Simulation summary

With HSE06 hybrid DFT, we obtain for CaCo2Pb2 in I4/mmm, #139 a C33 of 126.5 GPa, a C44 of 24.45 GPa, a Hill-averaged Poisson ratio of 0.314, a polycrystalline longitudinal elastic wave velocity vl of 3.580 km s⁻¹, an aggregate shear-wave velocity VS of 1.863 km s⁻¹ and a θD from elastic constants of 224.6 K.